Computed values

amorphous In-Zn oxide (In:Zn = 1:3), In atom (bonded to 4 O; 3.95 Å from the defect) at interstitial H (charge -1; as H on metal; nearest metals Zn at 1.6 Å, Zn at 1.9 Å, In at 2.2 Å, Zn at 3.0 Å and Zn at 3.1 Å) | HSE06 on r²SCAN geometries (remark: such values missed their lab check, which had only other elements; a learned potential made the glass; usually not the lowest form at this charge; the sign means little, as η is near 1) | nuclear quadrupole interaction constant C_Q(¹¹⁵In) 200 MHz
β-Ga2O3 (010) surface without adsorbates, surface Ga atom (bonded to 3 O, and to N of the adsorbate; 0.1 Å below the adsorbate-free surface's top heavy atom) beside intact adsorbed pyridine, coverage 0.73 per nm² | HSE06 ΔSCF on r²SCAN+rVV10 geometries (remark: its lab check passed, but had no case like this; the surface is metastable, as it has a lower form; its calibration, in a metal, may not carry over) | Ga 2p3/2 binding energy (referenced to the vacuum level of the adsorbate-free surface, calibrated to one measured line) 1123.08 eV
Hf(HCl)(NH)Cl3* fragmentation step giving Hf(NH)Cl3* + HCl* on a HfN(100) slab with an Hf/N mixed termination | harmonic transition-state theory on optB88-vdW//rev-vdW-DF2 (remark: the same calculation in rev-vdW-DF2 missed its lab check on barriers; freeing the products takes more than this barrier; only an estimate, as no saddle converged; a reactant or product has no intact minimum) | log₁₀ of the forward rate constant kf (s⁻¹) at 200 °C 9.6 | log₁₀ of the forward rate constant kf (s⁻¹) at 300 °C 10.0 | log₁₀ of the forward rate constant kf (s⁻¹) at 400 °C 10.4
bare (111)-oriented Ag, band of the antisymmetric C-H stretch of CH3 bonded to Si (6 modes per cell) at the reacting site after the step SiMe3(NMe2) → SiMe3* + NMe2*, 1.2 nm² cell | r²SCAN+rVV10 (remark: such values missed their lab check in r2SCAN+rVV10; the product may have lower forms) | lower end of the band's harmonic frequency range 3057 cm-1 | highest harmonic frequency in the band 3086 cm-1
alpha-quartz O2Si (space group P3221, no. 154), V(O)–Ge(Si) pair, net spin 1 μB at charge +1 and 0 μB at charge 0, in a metastable form at charge 0 | DD-r²SCAN (remark: one charge is never the lowest (negative U); such values missed their lab check) | emission linewidth at 0 K for electron capture by the +1 charge state 0.68 eV | FWHM at 0 K of the luminescence from hole capture by a centre of charge 0 0.65 eV
amorphous Ga-Zn mixed oxide with a molar Ga-to-Zn ratio of 5:1, O atom (neighbours Ga at 1.83 Å (which has 4 O), Ga at 1.90 Å (4 O), Zn at 1.95 Å (4 O)), defect-free, quenched sample 7, 1 eV broadening, energy scale calibrated to ZnO's measured peak | r²SCAN with half a core hole (remark: not checked against measurements; a learned potential made the glass) | absorption cross-section at the only O K-edge peak 1.50 Mb
bare (110)-oriented Mo, band of the Ta-Cl stretch of Cl bonded to Mo and Ta (mixed with the symmetric Mo-Cl stretch of Cl bonded to three Mo; one mode per cell) at the reacting site after the step TaCl5 → TaCl4* + Cl*, 1.1 nm² cell | rev-vdW-DF2 (remark: the product may have lower forms) | mean bond length ⟨r⟩ of the stretching bonds 2.427 Å
GeO2 (amorphous), reaction Ge-O + HCl → Ge-Cl + H-O of one molecule with one Ge-O bond, at the bond with the lowest transition state found | r²SCAN+rVV10 (remark: barely checked against measurements; a learned potential made the glass; probably about 0.2 eV too low, to judge by coupled cluster on molecules; a higher saddle may lie on the way) | E_act with respect to the molecule's most favorable state next to the bond 0.41 eV
gas-phase abstraction Rh(EtCp)(CO)2 + Br → Rh(cyclo[C(CHCH3)CHCHCHCH])(CO)2 + HBr | transition-state theory with Eckart tunneling on ωB97M-V//ωB97X-D3(BJ) (remark: not checked against measurements; the pair may be trapped as a complex) | log₁₀ reaction probability per collision (100 °C, high-pressure limit) -3.2 | log₁₀ reaction probability per collision (200 °C, high-pressure limit) -3.1 | log₁₀ reaction probability per collision (300 °C, high-pressure limit) -3.0 | log₁₀ reaction probability per collision (400 °C, high-pressure limit) -2.9
hydroxylated m-HfO2(-111) with terminal and bridging OH coverages of 2.3 and 2.3 nm⁻², surface Hf atom (bonded to 6 O, and to N of the adsorbate; 1.4 Å below the adsorbate-free surface's top heavy atom; one of 2 alike) beside reacted W(NtBu)2(NMe2)2 (turned into C12H31N4OW (with OH from the slab, on Hf and O)), coverage 0.57 per nm² | HSE06 ΔSCF on r²SCAN+rVV10 geometries (remark: its lab check passed, but had no case like this; its calibration, in a metal, may not carry over; other products may be lower; less sure for a transition metal in a compound) | Hf 4f7/2 binding energy (referenced to the vacuum level of the adsorbate-free surface, calibrated to one measured line) 21.38 eV
amorphous In-Zn mixed oxide with a molar In-to-Zn ratio of 5:1, O atom (bonded to 3 In and 1 Zn at 2.02 to 2.19 Å), defect-free, quenched sample 6 | r²SCAN with semicore states (remark: such values missed their lab check; a learned potential made the glass) | ¹⁷O NMR quadrupolar coupling parameter C_Q -1.61 MHz
ferroelectric Pca2_1 HfO2(001) film sandwiched between Mo(110) electrodes under short-circuit conditions, 10 cation planes thick, bcc Mo strained to fit the film, abrupt single-domain model, polarization counted from cubic fluorite | r²SCAN+rVV10 (remark: not checked against measurements) | normal component of the zero-field polarization for the geometry of the film's central layers, measured from centrosymmetric cubic fluorite 57.3 μC/cm2 | electric flux density at the center of the film 58.1 μC/cm2 | mid-film ε⊥ (vs. bulk clamped to the film's in-plane lattice) -0.1 % | bulk value of the average out-of-plane cation–anion polar shift 0.29 Å